B1 BaO by LDA => volume per atom 20.3 Å^3/atom
CuNiGe3O8 in Cm, (100) in-plane biaxial strain of -0.75% by r²SCAN+rVV10 => volume per atom 10.1 Å^3/atom
In4BAs2PSb2 in Cm, (001) in-plane biaxial strain of -1.6% by HSE12s+SOC => volume per atom 26.0 Å^3/atom
Sr2NbO4 in I4/mmm, under 10 GPa pressure by TM => volume per atom 13.7 Å^3/atom
CaLaPdZn2 in Imm2, (100) in-plane biaxial strain of +1.2% by r²SCAN+SOC => volume per atom 22.8 Å^3/atom
CdBeSSe in P3m1 by PBEsol => volume per atom 20.6 Å^3/atom
Ca3MgCu2 in P4/mmm by r²SCAN+SOC => volume per atom 25.1 Å^3/atom
ZrSSe in P21/m by rev-vdW-DF2 => volume per atom 24.1 Å^3/atom
ZnAsS3 in C2/m by rVV10 => volume per atom 21.6 Å^3/atom
Zn2Ge2P3Sb in C2, -1.2% uniaxial strain along [010] by PET-MAD-S 1.6 (machine-learned potential) => volume per atom 21.7 Å^3/atom
PdTa2S4Se2 in C2/m by HSE06+D3(BJ) => volume per atom 18.9 Å^3/atom
NiIr2 in P-3m1 by SCAN+rVV10 => volume per atom 12.6 Å^3/atom
Ta2WRu in F-43m by PBEsol => volume per atom 15.9 Å^3/atom
AlGa3P2AsSb in Pmm2 by HSE06 => volume per atom 23.0 Å^3/atom
Si2Ge3C in Cm by r²SCAN+SOC => volume per atom 17.4 Å^3/atom
Cs2TeI6 in Fm-3m by PBEsol => volume per atom 43.5 Å^3/atom